ordered Cd<sub>0.5</sub>Zn<sub>0.5</sub>GeAs<sub>2</sub> in I-4, tetragonal by r2SCAN -> in-plane (ab) hole effective mass 0.38 m₀, hole effective mass along [001] 0.29 m₀
Sr<sub>2</sub>VMoO<sub>6</sub> in Fmm2, orthorhombic by r²SCAN+U -> m<sub>h</sub>* (∥ b) 2.1 m₀, m*<sub>h</sub>,a 5.3 m₀, hole effective mass along [001] 16 m₀
AcBiO<sub>4</sub> in I4<sub>1</sub>/a, tetragonal by r2SCAN -> in-plane (ab) hole effective mass 8.2 m₀, hole effective mass along [001] 5.5 m₀
PrAcS<sub>3</sub> in Pnma, orthorhombic by r²SCAN+rVV10 -> m*<sub>h</sub>,a 0.99 m₀, hole effective mass along [001] 1.2 m₀, m<sub>h</sub>* (∥ b) 1.2 m₀
NaPbAuS<sub>2</sub> in P2/c, monoclinic by r²SCAN+rVV10 -> hole effective mass m<sub>h</sub>* at 3° to the [10−1] axis 0.42 m₀, hole effective mass m<sub>h</sub>* at 8° to the [101] axis 0.63 m₀, m<sub>h</sub>* (∥ b) 0.76 m₀
TlCdBr2Cl in P4/mmm by r²SCAN+rVV10 -> in-plane (ab) hole effective mass 0.49 m₀, hole effective mass along [001] 15 m₀
Cs6HCl2F3 in C2/m by r²SCAN+rVV10 -> m<sub>h</sub>* (∥ b) 6.1 m₀, hole effective mass along [001] 30 m₀
KZrSnF<sub>7</sub> in Pmna, orthorhombic by r2SCAN -> m<sub>h</sub>* (∥ b) 3.1 m₀, hole effective mass along [001] 6.4 m₀, m*<sub>h</sub>,a 9.9 m₀
Bi<sub>2</sub>W<sub>2</sub>O<sub>9</sub> in Pbcn, orthorhombic by r2SCAN -> m*<sub>h</sub>,a 2.0 m₀, hole effective mass along [001] 4.1 m₀, m<sub>h</sub>* (∥ b) 4.3 m₀
TlNi<sub>2</sub>S<sub>3</sub> in R-3m, rhombohedral by r2SCAN -> in-plane (ab) hole effective mass 1.8 m₀, hole effective mass along [001] 4.4 m₀
SrGaSnH in P3m1, trigonal by r2SCAN -> in-plane (ab) hole effective mass 0.13 m₀, hole effective mass along [001] 0.78 m₀
RbGe in I41/acd by r2SCAN -> in-plane (ab) hole effective mass 1.1 m₀, hole effective mass along [001] 1.1 m₀
CsAsP2O8 in R-3 by r2SCAN -> in-plane (ab) hole effective mass 4.1 m₀, hole effective mass along [001] 2.9 m₀
CaTiF<sub>5</sub> in C2/c, monoclinic by r²SCAN+U -> hole effective mass along [001] 10 m₀, m<sub>h</sub>* (∥ b) 24 m₀
HoICl<sub>2</sub> in C2/m, monoclinic by r²SCAN+rVV10 -> m<sub>h</sub>* (⊥ ab plane) 3.2 m₀, m*<sub>h</sub>,a 12 m₀, m<sub>h</sub>* (∥ b) 20 m₀
CsRb<sub>2</sub>Cd<sub>2</sub>Cl<sub>7</sub> in I4/mmm, tetragonal by r²SCAN+rVV10 -> in-plane (ab) hole effective mass 1.3 m₀, hole effective mass along [001] 22 m₀